r2SCAN+rVV10 gives Ga1 Y1 Zr2 (P4/mmm) a volume of 21.9 Å³ per atom. r2SCAN gives Mg1 Te2 Zn1 (P-4m2) a volume of 31.1 Å³ per atom.